1. Cu$_2$BeO$_4$ in No. 141: DFT (r2SCAN) D$_{calc}$ 5.00 g/cm³, cohesive energy of the solid 4.44 eV atom⁻¹
2. SnIrTeSe$_6$ in No. 163: r²SCAN+rVV10 net magnetization 0.00 μ_B/atom
3. Mn$_4$Fe$_3$Sb$_3$ in No. 139: r²SCAN+rVV10 volume per atom 16.2 Å³ per atom
4. CaMnTiN3 in Pmmn: DFT (r2SCAN) D$_{calc}$ 4.43 g/cm³, energy above the convex hull of competing phases 1 meV/atom, cohesive energy of the solid 5.35 eV atom⁻¹
5. LiMn$_2$Fe$_3$O$_8$ in No. 96: r²SCAN+U net magnetization 0.21 μ_B/atom
6. Cr3B7O13Br in F-43c: DFT (r2SCAN) net magnetization 0.00 μ_B/atom
7. ZnGaAlAs$_2$S(11$\bar{2}$0) surface in No. 156: DFT (r2SCAN) ionization energy 5.51 eV
8. Y$_3$GaO$_6$ in No. 206: DFT (r2SCAN) D$_{calc}$ 5.27 g/cm³, cohesive energy of the solid 6.53 eV atom⁻¹